Simulation summary

| Formula | Symmetry | Method | Isochoric specific heat at 298 K [J/(g K)] |
|---|---|---|---|
| rock-salt SrTe | Fm-3m | r2SCAN+rVV10 | 0.227 |
| K₂AlF₅·H₂O | Cmcm | r2SCAN | 0.927 |
| CaNa₂P₄O₁₂ | P4/nbm | r2SCAN | 0.770 |
| CuC₆H₈O₄·2H₂O | P-1 | r2SCAN+rVV10 | 0.984 |
| NiGeB₂O₆ | R-3 | r2SCAN+U | 0.595 |
| barium tetratitanate (BaTi₄O₉) | Pmmn | r2SCAN | 0.558 |
| nickel selenate (NiSeO₄) | Cmcm | r2SCAN+U | 0.536 |
| MgY₂Se₄ spinel | - | r2SCAN+rVV10 | 0.320 |
| ZrZnSr₂S₅ | Cmc2₁ | r2SCAN | 0.422 |
| ScGa(BO3)2 | R-3 | r2SCAN | 0.659 |
| C₄H₆Mn₂O₆ | P2₁/c | r2SCAN+U+rVV10 | 0.877 |
| BaPH | R3m | r2SCAN | 0.348 |
| Mg3(AsO4)2 | P21/c | r2SCAN | 0.652 |
| CaBi2O4 | C2/m | r2SCAN+rVV10 | 0.282 |
| gallium phosphide (GaP) | P4₂/mnm | r2SCAN | 0.433 |
| Ca₃C₃Se | P-6m2 | r2SCAN | 0.588 |